Simulation summary

TaWCo₄ intermetallic in #164 was studied in SevenNet-l3i5 (machine-learned potential), where its G_VRH equals 86.90 GPa, its modulus of elasticity (Hill average) equals 234.2 GPa, its elastic stiffness constant C11 equals 397.5 GPa, its elastic stiffness constant C12 equals 192.0 GPa, its elastic stiffness constant C13 equals 182.6 GPa and its elastic stiffness constant C33 equals 395.6 GPa.
Within PET-OMat-S (machine-learned potential), zirconium nickel indium antimonide (Zr₂Ni₂InSb) in #122 is found to have a G_VRH of 68.33 GPa, a modulus of elasticity (Hill average) of 169.3 GPa, an elastic stiffness constant C11 of 219.5 GPa, an elastic stiffness constant C12 of 53.83 GPa, an elastic stiffness constant C13 of 52.61 GPa and an elastic stiffness constant C33 of 214.4 GPa.
Ag₂Ga₂SeTe₃ in #5 was studied in MACE-MPA-0 (machine-learned potential), where its G_VRH equals 14.67 GPa, its modulus of elasticity (Hill average) equals 39.07 GPa, its ν (Hill average) equals 0.331, its aggregate compressional wave velocity VP equals 3.219 km/s, its transverse elastic wave velocity in the polycrystal equals 1.617 km/s and its Debye temperature from elastic constants equals 173.3 K.
Within Stillinger-Weber (force field), CdHg₂S₂Se₄Zn₃ in #1 is found to have a G_VRH of 28.09 GPa, a modulus of elasticity (Hill average) of 73.82 GPa, a maximum phonon frequency at Γ (simulation cell) of 424.6 cm^-1, an enthalpy of mixing ΔH_mix from the Cm end members HgZn₂SSe₂ and HgCd₂SSe₂ of 4.576 meV atom⁻¹, a ν (Hill average) of 0.314 and an aggregate compressional wave velocity VP of 4.084 km/s.
Rh3NiGa2 in P4/mmm was studied in PET-OMat-S (machine-learned potential), where its G_VRH equals 68.78 GPa, its modulus of elasticity (Hill average) equals 184.1 GPa, its elastic stiffness constant C11 equals 243.6 GPa, its elastic stiffness constant C12 equals 163.2 GPa, its elastic stiffness constant C13 equals 159.4 GPa and its elastic stiffness constant C33 equals 260.6 GPa.
Mo4RuRh7Co4 in Fmm2 was studied in PET-OMat-S (machine-learned potential), where its G_VRH equals 131.2 GPa, its modulus of elasticity (Hill average) equals 332.9 GPa, its maximum phonon frequency at Γ (simulation cell) equals 245.4 cm^-1, its enthalpy of mixing ΔH_mix from the Pmm2 end members MoRu₂Co and MoRh₂Co equals -1.458 meV atom⁻¹, its ν (Hill average) equals 0.269 and its aggregate compressional wave velocity VP equals 6.115 km/s.
rubidium silver arsenide (Rb₃Ag₃As₂) in #166 was studied in r2SCAN, where its G_VRH equals 9.94 GPa, its modulus of elasticity (Hill average) equals 26.16 GPa, its elastic stiffness constant C11 equals 38.32 GPa, its elastic stiffness constant C12 equals 12.46 GPa, its elastic stiffness constant C13 equals 17.34 GPa and its elastic stiffness constant C33 equals 44.24 GPa.
Within PBEsol, CsCdBiBr6 in P312 is found to have a G_VRH of 4.04 GPa, a modulus of elasticity (Hill average) of 10.88 GPa, an elastic stiffness constant C11 of 22.03 GPa, an elastic stiffness constant C12 of 12.30 GPa and an elastic stiffness constant C13 of 9.10 GPa.
NiAg₃Cu₂Al₈ intermetallic in #6 was studied in EAM (force field) (remark: doubtful: it relaxed to a cell whose proportions differ from the given one's by over 8%), where its G_VRH equals 35.43 GPa, its modulus of elasticity (Hill average) equals 95.87 GPa, its maximum phonon frequency at Γ (simulation cell) equals 312.4 cm^-1, its enthalpy of mixing ΔH_mix from the R3m end members Ag₂CuAl₄ and Ni₂CuAl₄ equals 4.903 meV atom⁻¹, its ν (Hill average) equals 0.353 and its aggregate compressional wave velocity VP equals 5.338 km/s.
PbCdSn2Te2Se2 in Pmmm was studied in PBEsol, where its G_VRH equals 25.23 GPa, its modulus of elasticity (Hill average) equals 65.26 GPa, its ν (Hill average) equals 0.293, its aggregate compressional wave velocity VP equals 3.472 km/s, its transverse elastic wave velocity in the polycrystal equals 1.878 km/s and its Debye temperature from elastic constants equals 205.1 K.
indium tantalum oxide (InTaO₃) in #12 was studied in r2SCAN, where its G_VRH equals 12.70 GPa, its modulus of elasticity (Hill average) equals 34.20 GPa, its ν (Hill average) equals 0.347, its aggregate compressional wave velocity VP equals 2.842 km/s and its transverse elastic wave velocity in the polycrystal equals 1.376 km/s.
Within SevenNet-l3i5 (machine-learned potential), Sn3SiO8 in Immm is found to have a G_VRH of 90.26 GPa, a modulus of elasticity (Hill average) of 232.9 GPa, a ν (Hill average) of 0.290, an aggregate compressional wave velocity VP of 7.016 km/s, a transverse elastic wave velocity in the polycrystal of 3.813 km/s and a Debye temperature from elastic constants of 562.5 K.